{"formula": "gas-phase dissociative ionization e⁻ + HfCp(OMe)2 → Hf(OMe)2⁺ + Cp + 2 e⁻", "xc": "B2GP-PLYP-D3(BJ)//ωB97X-D3(BJ)", "remark": "not checked against measurements", "0 K thermochemical threshold energy [eV]": 10.38}
{"formula": "the reaction cyclo[C(CH2CH3)(Si)CHCHCHCH]* → (EtCp)* + Si* on Ni/Si-terminated NiSi(010) (axes b < a < c)", "xc": "rev-vdW-DF2", "remark": "this method missed its lab check", "transition-state energy relative to the adsorbed reactant [eV]": 0.53}
{"formula": "He + Fe system (two neutral atoms in free space)", "case": "lowest electronic state found, spin-unrestricted", "xc": "scalar-relativistic ωB97M-V", "remark": "unlike r2SCAN's", "twice the total spin projection (2S_z) at 0.7 Å": 2, "twice the total spin projection (2S_z) at 1.3 Å": 2}
{"formula": "wurtzite Al0.67Sc0.33N with Ga on 16.7% of the cation sites", "case": "(0001) film at 0% biaxial strain, one quasi-random Al24Sc16Ga8N48 cell", "xc": "r²SCAN", "remark": "not checked against measurements", "c-axis longitudinal speed of sound under open-circuit conditions [km s⁻¹]": 8.29}
{"formula": "adsorbate-free Ir (111) facet", "case": "Cl atom (bonded to Mo) of intact adsorbed MoOCl4, coverage 0.98 per nm²", "xc": "PBEsol ΔSCF on r2SCAN+rVV10 geometries", "remark": "not checked against measurements; partly dissociated, with a bond stretched by over 18%; at best metastable, as a reacted form is lower; a charge-transfer final state, so the main line may lie higher", "ΔEB(Cl 2p3/2) relative to Mo-bonded Cl in MoOCl4 gas with the surface's pre-adsorption work function added [eV]": -2.40}
{"formula": "β-AgLi", "sg": "No. 221", "xc": "RPBE", "remark": "not checked against measurements", "ρλ at constant λ [×10⁻¹⁶ Ω m²]": 10.6}
{"formula": "a-In–Ga–Zn–O with cation ratio In:Ga:Zn = 5:1:6", "case": "O atom (neighbours Ga at 1.87 Å (which has 3 O), In at 2.23 Å (5 O), In at 2.29 Å (6 O), In at 2.32 Å (6 O); 2.68 Å from the defect) at an O vacancy (charge +1; the missing O was bonded to 2 In, 1 Ga and 1 Zn; nearest metals Ga at 1.8 Å, In at 2.0 Å, Zn at 2.4 Å, In at 2.7 Å and In at 3.6 Å)", "xc": "r²SCAN", "remark": "not checked against measurements; a learned potential made the glass; this form is never the stable one in HSE06", "¹⁷O isotropic hyperfine coupling constant [MHz]": -44.6, "smallest-magnitude ¹⁷O A-tensor principal component [MHz]": -31.1, "oxygen-17 principal hyperfine parameter A of intermediate magnitude [MHz]": -31.3, "largest-magnitude ¹⁷O A-tensor principal component [MHz]": -71.3}
{"formula": "gaseous Rh(CO)3(NO)⁻", "case": "doublet, anion of: tricarbonyl(nitrosyl)rhodium", "xc": "ωB97X-D3(BJ)", "shortest distance from the central rhodium atom to a ligand carbon atom [Å]": 1.905, "maximum Rh–C distance (central atom to ligand) [Å]": 1.922, "internuclear separation R(Rh–N) [Å]": 2.008, "smallest C–Rh–C bond angle [degrees]": 103, "θ_max(C–Rh–C) [degrees]": 118, "smallest C–Rh–N bond angle [degrees]": 103}
{"formula": "N_O defect in amorphous In2O3", "case": "at an O site originally bonded to In at 2.06 Å, In at 2.08 Å, In at 2.19 Å, In at 2.24 Å", "xc": "r²SCAN", "remark": "a learned potential made the glass; not checked against measurements, and a related check on crystals missed; a single hole may be bound too weakly; one site in one model", "correlation energy U [eV]": 0.12}
{"formula": "fluorine-doped silicate glass (SiOF) with 7 at% F (Si36F8O68 supercell)", "case": "reaction Si-O + HCl → Si-Cl + H-O of one molecule with one Si-O bond, at one 1.62 Å bond picked for a low transition state, with the attacked Si bonded to 4 O, and the leaving O to 2 Si at an angle of 131° to the bond, with the molecule beside it, before it reacts", "xc": "r2SCAN+rVV10", "remark": "the glass is a bond-switching model", "Bader charge on the attacked Si atom [e]": 3.28, "leaving O Bader charge [e]": -1.62, "partial charge (Bader) on the molecule's Cl [e]": -0.37, "QTAIM charge of the transferred H atom [e]": 0.37}
{"formula": "intermediate in the aqueous cleavage of the Si-Cl bond of Si(OH)3-Cl by water", "case": "3 further explicit waters, in pure water, associative path; at this point: adduct", "xc": "B3LYP-D4/C-PCM", "Si–Cl distance to the leaving group [Å]": 2.428}
{"formula": "a-In–Ga–Zn–O with cation ratio In:Ga:Zn = 1:2:1", "case": "O atom (of a hydroxyl; neighbours Ga at 2.05 Å (which has 5 O), In at 2.15 Å (3 O); H at 0.969 Å; 0.97 Å from the defect) at interstitial H (charge -1; as a hydroxyl; nearest metals Ga at 2.4 Å, In at 2.5 Å, Ga at 3.0 Å, In at 3.3 Å and Ga at 3.3 Å)", "xc": "HSE06 on r2SCAN geometries", "remark": "such values missed their lab check; a learned potential made the glass; metals trap two of the electrons, and in HSE06 such forms are almost never as stable as charge +1; includes a lasting rearrangement of the glass", "¹⁷O NMR quadrupolar coupling parameter C_Q [MHz]": -6.45, "ηQ": 0.73}
{"formula": "amorphous Si3N4 with 4.3 NH2 and 4.3 NH per nm²", "case": "reaction Ru(tmm)(CO)3 → Ru(tmm)(CO)2* + CO (Ru(tmm)(CO)3 = tricarbonyl(trimethylenemethane)ruthenium) at a full inhibitor layer of pivalic acid (bound by tBuCOOH + NH2* → C5H9O2* + NH3; 3.4 per nm²), less one molecule per cell,, 1.16 nm² cell, gas at 10 Pa", "xc": "transition-state theory on optB88-vdW//r2SCAN+rVV10", "remark": "not checked against measurements; an unconfirmed saddle; its edge-sharing tetrahedra may be unusually reactive; one patch of a glass that a learned potential made; the slab has a lower form; with estimated vibrations", "base-10 logarithm of the unimolecular rate constant from the adsorbed state in s⁻¹ at 250 °C": -13.2}
{"formula": "amorphous InGaZnO4", "case": "O atom (bonded to 2 Ga and 1 Zn; 2.74 Å from the defect) at an O vacancy holding one H (charge -1; as H on metal; the missing O was bonded to 1 In and 2 Ga; nearest metals Ga at 1.5 Å, Zn at 1.6 Å, Zn at 2.3 Å, Ga at 2.5 Å and Ga at 3.0 Å)", "xc": "LAK on r2SCAN geometries", "remark": "such values missed their lab check; a learned potential made the glass; metals trap two of the electrons, and in HSE06 such forms are almost never as stable as charge +1", "¹⁷O NMR quadrupolar coupling parameter C_Q [MHz]": 3.82}
{"formula": "Ti", "sg": "No. 194", "case": "Al randomly substituted for Ti, 3.1 per 100 lattice sites, atoms at rest, averaged over directions", "xc": "PBEsol + Kubo-Greenwood", "remark": "not checked against measurements; the extrapolation to zero broadening is over 20% unsure", "electrical resistivity in the T → 0 limit [μΩ·cm]": 54.7, "specific residual resistivity of the defects ρ0/c [μΩ cm per % of sites]": 18}
{"formula": "the gas-phase ligand exchange GaF3 + BH3 → GaHF2 + BH2F", "xc": "ωB97X-D3(BJ)", "ΔS_rxn at 298 K and 1 bar [J/(mol K)]": 19.5, "ZPE correction to ΔH_rxn [kJ/mol]": 2.5}